orthorhombic La2OSeS in Pmn2_1, No. 31
functional: DFT (PBE)
remark: doubtful: it includes the strain energy of another functional's geometry
energy of mixing from La2OS2 and La2OSe2 in the Pnma structure: -4.215 meV/atom